Simulation summary

Q: What does r2SCAN+rVV10 give for AlV2Se4 [No. 11]?
A: The shear modulus G is 24 GPa and the modulus of elasticity is 62 GPa.

Q: What does DFT-r2SCAN give for KCo2Ge2 [No. 139]?
A: The shear modulus G is 26 GPa and the modulus of elasticity is 51 GPa.

Q: What does DFT-r2SCAN give for LiHfCu4 [No. 216]?
A: The shear modulus G is 56 GPa and the modulus of elasticity is 147 GPa.

Task: estimate the r2SCAN+rVV10 result for KSc6Te6Se3 [No. 162].
Answer: shear modulus G 16 GPa and modulus of elasticity 40 GPa

Task: estimate the DFT-r2SCAN result for Ag8ZnAl7O16 [No. 166].
Answer: shear modulus G 57 GPa and modulus of elasticity 155 GPa

Q: What does DFT-r2SCAN give for Sc2GeSe [No. 129]?
A: The shear modulus G is 42 GPa and the modulus of elasticity is 107 GPa.

Q: What does DFT (LDA) give for YHf3N2 [P63/mmc]?
A: The shear modulus G is 98 GPa and the modulus of elasticity is 245 GPa.

Task: estimate the r2SCAN+rVV10 result for CoGaS3 [No. 164].
Answer: shear modulus G 32 GPa and modulus of elasticity 79.3 GPa

Task: estimate the r2SCAN+rVV10 result for Li2CaOS [No. 194].
Answer: shear modulus G 39 GPa and modulus of elasticity 97 GPa

Task: estimate the DFT-r2SCAN result for TiMo3C4 [No. 160].
Answer: shear modulus G 233 GPa and modulus of elasticity 567 GPa

Task: estimate the DFT-r2SCAN result for Bi10Cu11Sb2S23 [Pm].
Answer: shear modulus G 21 GPa and modulus of elasticity 54 GPa

Q: What does DFT-r2SCAN give for ScHf3Ti5 [P-62m]?
A: The shear modulus G is 65 GPa and the modulus of elasticity is 160 GPa.

Q: What does DFT-r2SCAN give for GaNb3O6 [P63/mcm]?
A: The shear modulus G is 117 GPa and the modulus of elasticity is 286 GPa.

Task: estimate the DFT-PBEsol result for TiTaB3 [Cmcm].
Answer: shear modulus G 245 GPa and modulus of elasticity 570 GPa

Q: What does r2SCAN+rVV10 give for InSe [P3m1]?
A: The shear modulus G is 11 GPa and the modulus of elasticity is 28 GPa.

Q: What does r2SCAN+rVV10 give for Cu3SiSe4 [No. 121]?
A: The shear modulus G is 26 GPa and the modulus of elasticity is 71 GPa.